We ran HSE06 on r2SCAN+rVV10 geometries on wurtzite AlN doped with 8.33% In on the cation sites ((0001) film at +1% biaxial strain, one quasi-random Al44In4N48 cell, uniform polarization reversal through the layered hexagonal structure) and found that its calculated VBM–CBM gap (at the transition state) is 4.18 eV.
When magnesium-doped Hf0.5Zr0.5O2, monoclinic P21/c polymorph, 3.12% cation-site substitution, 1.56% of O sites vacant as compensation (clamped to the polar phase's (111) plane at +2% biaxial strain, in its own lowest orientation, one quasi-random Zr16Hf15MgO63 cell) is calculated with PBEsol (remark: not checked against measurements), the calculated VBM–CBM gap (counting any defect levels) is 3.73 eV.
When orthorhombic antipolar Hf0.5Zr0.5O2 (space group No. 61, Pbca) containing calcium on 3.12% of its cation sites and charge-balancing oxygen vacancies on 1.56% of its O sites (clamped to the polar phase's (111) plane at +2% biaxial strain, in its own lowest orientation, one quasi-random Zr16Hf15CaO63 cell) is calculated with HSE06 on r2SCAN+rVV10 geometries (remark: not checked against measurements), the calculated VBM–CBM gap (counting any defect levels) is 5.44 eV.
When a tetragonal P42/nmc HfO2 supercell with substitutional Si clustered on adjacent positions making up 12.5% of the cation sublattice (stress-free, Hf28Si4O64 cell) is calculated with HSE06 on r2SCAN+rVV10 geometries (remark: not checked against measurements; the tetragonal cell is distorted, and is tetragonal only on average), the calculated VBM–CBM gap (counting any defect levels) is 5.79 eV.
We ran LDA on the P21/c monoclinic phase of Hf0.5Zr0.5O2 with Ge dopants occupying 25% of cation sites (stress-free, one quasi-random Hf12Zr12Ge8O64 cell) (remark: not checked against measurements; the monoclinic phase is strongly distorted) and found that its calculated VBM–CBM gap (counting any defect levels) is 3.26 eV.
We ran r2SCAN+rVV10 on the head-to-tail 90° domain wall on (011) in polar orthorhombic (Pca21) ZrO2 (a twin that exchanges b and c, by the operation (a,c,b)) (remark: not checked against measurements) and found that its calculated VBM–CBM gap (of a single domain, on the supercell's k-mesh) is 4.40 eV, its calculated VBM–CBM gap (with the walls, on the supercell's k-mesh) is 4.34 eV, its ΔE_VBM relative to a single domain is 0.05 eV, its CBM shift with respect to the single domain is -0.01 eV and its size of the potential step across the wall is 0.20 eV.
We ran HSE06 on r2SCAN+rVV10 geometries on layered hexagonal (held flat) AlN with Lu on 8.33% of the cation sites (clamped to the wurtzite phase's (0001) plane at +2% biaxial strain, one quasi-random Al44Lu4N48 cell) (remark: this method missed its lab check) and found that its calculated VBM–CBM gap (counting any defect levels) is 4.12 eV.
We ran HSE06 on chromium-doped HfO2, monoclinic P21/c polymorph, 6.25% cation-site substitution, 1.56% of O sites vacant as compensation (stress-free, one quasi-random Hf30Cr2O63 cell) (remark: not checked against measurements) and found that its calculated VBM–CBM gap (counting any defect levels) is 4.09 eV.
When tetragonal (P42/nmc) Hf0.5Zr0.5O2 with Ga on 18.8% of the cation sites and compensating vacancies on 4.69% of the O sites (stress-free, one quasi-random Hf13Zr13Ga6O61 cell) is calculated with LDA (remark: not checked against measurements; the tetragonal cell is distorted, and is tetragonal only on average), the calculated VBM–CBM gap (counting any defect levels) is 3.81 eV.
When polar orthorhombic (Pca21) Hf0.5Zr0.5O2 with Ge on 6.25% of the cation sites ((111) film at +1% biaxial strain, one quasi-random Hf15Zr15Ge2O64 cell, uniform polarization reversal through the tetragonal structure) is calculated with HSE06 on r2SCAN+rVV10 geometries (remark: the tetragonal structure is distorted), the calculated VBM–CBM gap (at the transition state) is 5.72 eV.
When Pca2₁ ZrO2 with 3.12% Mg on cation sites, compensated by vacancies on 1.56% of O sites ((111) film at -3% biaxial strain, one quasi-random Zr31MgO63 cell) is calculated with LDA (remark: not checked against measurements), the calculated VBM–CBM gap (counting any defect levels) is 3.59 eV.
We ran LDA on wurtzite Al0.75Sc0.25N alloyed with Si at 4.17% of the metal sites and C at 4.17% of the non-metal sites (stress-free, one quasi-random Al34Sc12Si2C2N46 cell) (remark: the same calculation in HSE06 missed its lab check) and found that its calculated VBM–CBM gap (counting any defect levels) is 2.86 eV.
We ran DD-PBE0 on r2SCAN+rVV10 geometries on rutile TiO2 with 2 Lu for Ti and 1 O vacancy in 8 formula units (lowest arrangement found, stress-free, space group Imm2) (remark: not checked against measurements; 4f levels left out) and found that its calculated VBM–CBM gap is 4.15 eV.
We ran HSE06 on r2SCAN+rVV10 geometries on Pca2₁ HfO2 with 9.38% Mn on cation sites, compensated by vacancies on 4.69% of O sites (stress-free, one quasi-random Hf29Mn3O61 cell) (remark: not checked against measurements; the polar phase is strongly distorted) and found that its calculated VBM–CBM gap (counting any defect levels) is 3.82 eV.
We ran HSE06 on r2SCAN+rVV10 geometries on t-HfO2 (P42/nmc) (clamped to the polar phase's (101) plane at +1% biaxial strain, in its own lowest orientation) (remark: not checked against measurements) and found that its calculated VBM–CBM gap is 6.38 eV.
We ran r2SCAN+rVV10 on 6.25% Ge-substituted polar orthorhombic ZrO2 (Pca21) with layer-by-layer dopant filling of adjacent cation planes normal to b (stress-free, Zr30Ge2O64 cell) (remark: not checked against measurements) and found that its calculated VBM–CBM gap (counting any defect levels) is 4.42 eV.